crystal; case; functional; remark; result
rutile TiO2 with 3 Ga for Ti and 1 interstitial Ga in 16 formula units; lowest arrangement found, stress-free, space group P1, the ideal rutile cell's axes a ≤ b, single domain at 0 K and fixed strain; DFT (LDA); "the same calculation in r2SCAN+rVV10 missed its lab check; the rutile cell can't hold a distortion that may lower it; undoped rutile TiO2 comes out much too soft"; "permittivity between fields of ±1 MV/cm (along c) 52.2; polarization induced by 1 MV/cm (along c, in the stiffer sense) 4.49 μC/cm²; energy density stored at 1 MV/cm (along c, in the stiffer sense) 2.24 J/cm³; polarization induced by 1 MV/cm (along c, in the softer sense) 4.58 μC/cm²; energy density stored at 1 MV/cm (along c, in the softer sense) 2.30 J/cm³"
rutile TiO2 with 2 Ti replaced by La and 1 oxygen vacancy in a supercell of 16 formula units; minimum-energy configuration among those tried, relaxed to σ = 0, SG P1, ideal rutile axes a ≤ b, one domain, 0 K, constant strain; DFT-PBEsol; "the same calculation in r2SCAN+rVV10 missed its lab check; the rutile cell is partly reconstructed; the rutile cell can't hold a distortion that may lower it; undoped rutile TiO2 comes out much too soft"; "permittivity between fields of ±1 MV/cm (along c) 89.1; polarization induced by 1 MV/cm (along c, in the stiffer sense) 7.30 μC/cm²; energy density stored at 1 MV/cm (along c, in the stiffer sense) 3.69 J/cm³; polarization induced by 1 MV/cm (along c, in the softer sense) 8.30 μC/cm²; energy density stored at 1 MV/cm (along c, in the softer sense) 4.34 J/cm³"
B1 MgO with 5 substitutional Be on the Mg sublattice per 16-formula-unit supercell; single stress-free SQS, space group P1, pseudocubic axes a ≤ b ≤ c, single-domain response at 0 K and constant strain; DFT (LDA); "not checked against measurements; r2SCAN+rVV10 misses the rise in permittivity seen in real (Be,Mg)O films"; "permittivity between fields of ±1 MV/cm (along a) 12.8; polarization induced by 1 MV/cm (along a, in the stiffer sense) 1.01 μC/cm²; energy density stored at 1 MV/cm (along a, in the stiffer sense) 0.50 J/cm³; polarization induced by 1 MV/cm (along a, in the softer sense) 1.07 μC/cm²; energy density stored at 1 MV/cm (along a, in the softer sense) 0.54 J/cm³"
rock-salt MgO with 1 Be for Mg in 16 formula units; (001) film at +2% biaxial strain, space group Cm, pseudocubic axes a ≤ b, single domain at 0 K and fixed strain; DFT (LDA); "not checked against measurements; r2SCAN+rVV10 misses the rise in permittivity seen in real (Be,Mg)O films"; "permittivity between fields of ±1 MV/cm (normal to the film) 8.79; polarization induced by 1 MV/cm (normal to the film, in the stiffer sense) 0.69 μC/cm²; energy density stored at 1 MV/cm (normal to the film, in the stiffer sense) 0.34 J/cm³"
Ti-site-substituted CaTiO3 in the perovskite structure (2 Sn per 8 f.u.); single stress-free SQS, space group P21, pseudocubic axes a ≤ b ≤ c, single-domain response at 0 K and constant strain; r²SCAN+rVV10 with PBEsol's Born charges and ε∞; "this method missed its lab check; r2SCAN+rVV10 overestimates undoped CaTiO3's permittivity"; "permittivity between fields of ±1 MV/cm (along b) 117; polarization induced by 1 MV/cm (along b) 10.31 μC/cm²; energy density stored at 1 MV/cm (along b) 3.21 J/cm³"
perovskite-type SrZrO3; -2% biaxially strained (001) film, P21/m structure, pseudo-cubic axes a ≤ b, single-domain fixed-strain response at 0 K; r²SCAN+rVV10 with PBEsol's Born charges and ε∞; not checked against measurements; "permittivity between fields of ±1 MV/cm (normal to the film) 41.2; polarization induced by 1 MV/cm (normal to the film) 3.56 μC/cm²; energy density stored at 1 MV/cm (normal to the film) 1.77 J/cm³"
yttrium- and antimony-doped TiO2 anatase (1 Y and 1 Sb in place of titanium in 8 formula units); lowest-energy config. found, stress = 0, SG P1, ideal anatase axes, a ≤ b, single domain, const. strain, T = 0 K; r²SCAN+rVV10 with PBEsol's Born charges and ε∞; "this method missed its lab check; functionals disagree on whether it's polar; seems to include a switch that may be irreversible; the cell is polar, so this may be a frozen ferroelectric's response"; "permittivity between fields of ±1 MV/cm (along b) 84.4; polarization induced by 1 MV/cm (along b, in the stiffer sense) 4.28 μC/cm²; energy density stored at 1 MV/cm (along b, in the stiffer sense) 2.00 J/cm³; polarization induced by 1 MV/cm (along b, in the softer sense) 10.49 μC/cm²; energy density stored at 1 MV/cm (along b, in the softer sense) 2.27 J/cm³"
anatase (TiO2)_8 containing 7 substitutional Ge at Ti positions; single SQS, relaxed to zero stress, space group P-42m, ideal anatase axes with a ≤ b, single domain at 0 K and constant strain; DFT-PBEsol; the same calculation in r2SCAN+rVV10 missed its lab check; "permittivity between fields of ±1 MV/cm (along b) 14.9; polarization induced by 1 MV/cm (along b) 1.23 μC/cm²; energy density stored at 1 MV/cm (along b) 0.62 J/cm³"
8-formula-unit anatase TiO2 cell containing 2 Er_Ti and 1 oxygen vacancy (V_O); lowest-energy config. found, stress = 0, SG P1, ideal anatase axes, a ≤ b, single domain, const. strain, T = 0 K; r²SCAN+rVV10 with PBEsol's Born charges and ε∞; "this method missed its lab check; the anatase cell is probably only metastable; the anatase cell is partly reconstructed"; "permittivity between fields of ±1 MV/cm (along b) 23.1; polarization induced by 1 MV/cm (along b, in the stiffer sense) 1.91 μC/cm²; energy density stored at 1 MV/cm (along b, in the stiffer sense) 0.92 J/cm³; polarization induced by 1 MV/cm (along b, in the softer sense) 1.99 μC/cm²; energy density stored at 1 MV/cm (along b, in the softer sense) 1.03 J/cm³"
perovskite CaTiO3; (110) film at 0% biaxial strain, space group P-1, pseudocubic axes a ≤ b, single domain at 0 K and fixed strain; r²SCAN+rVV10 with PBEsol's Born charges and ε∞; "this method missed its lab check; r2SCAN+rVV10 overestimates undoped CaTiO3's permittivity"; "permittivity between fields of ±1 MV/cm (normal to the film) 199; polarization induced by 1 MV/cm (normal to the film) 17.53 μC/cm²; energy density stored at 1 MV/cm (normal to the film) 6.51 J/cm³"
rutile TiO2 with 2 Ti replaced by Er and 1 oxygen vacancy in a supercell of 16 formula units; minimum-energy configuration among those tried, relaxed to σ = 0, SG P1, ideal rutile axes a ≤ b, one domain, 0 K, constant strain; DFT (LDA); "the same calculation in r2SCAN+rVV10 missed its lab check; the rutile cell can't hold a distortion that may lower it; seems to include a switch that may be irreversible; the cell is polar, so this may be a frozen ferroelectric's response; undoped rutile TiO2 comes out much too soft"; "permittivity between fields of ±1 MV/cm (along c) 189; polarization induced by 1 MV/cm (along c, in the stiffer sense) 11.13 μC/cm²; energy density stored at 1 MV/cm (along c, in the stiffer sense) 5.04 J/cm³; polarization induced by 1 MV/cm (along c, in the softer sense) 22.09 μC/cm²; energy density stored at 1 MV/cm (along c, in the softer sense) 9.20 J/cm³"
perovskite-type SrHfO3; film orientation: (111), biaxial strain: +2%, SG: P21/c, axes: pseudocubic a ≤ b ≤ c, T: 0 K, single domain, constant strain; r²SCAN+rVV10 with PBEsol's Born charges and ε∞; not checked against measurements; "permittivity between fields of ±1 MV/cm (normal to the film) 26.9; polarization induced by 1 MV/cm (normal to the film) 2.29 μC/cm²; energy density stored at 1 MV/cm (normal to the film) 1.15 J/cm³"